4H-SiC (P63mc), La on Si's site, 4H polytype, quasi-cubic (k) Si site, charge -1, no free-carrier scattering, 1e20 defects/cm³, averaged over directions by r²SCAN + T-matrix and Boltzmann transport (remark: this method missed its lab check on dopants that give free carriers; the defect's scattering is probably a little low) => κ_ph at 300 K for a 20 nm phonon-boundary scattering length 24.6 W/m-K, κ_ph at 300 K for a 100 nm phonon-boundary scattering length 51.1 W/m-K, κ_ph at 300 K for a 1000 nm phonon-boundary scattering length 77.1 W/m-K
monoclinic gallium oxide, F_i, charge -1, no free-carrier scattering, 1e20 defects/cm³, axes b < c < a by r²SCAN + T-matrix and Boltzmann transport (remark: this method missed its lab check on dopants that give free carriers; the defect's scattering is probably a little low) => lattice thermal conductivity along the a axis at 300 K 12.6 W/m-K, lattice thermal conductivity along the b axis at 300 K 19.5 W/m-K, lattice thermal conductivity perpendicular to the ab plane at 300 K 16.3 W/m-K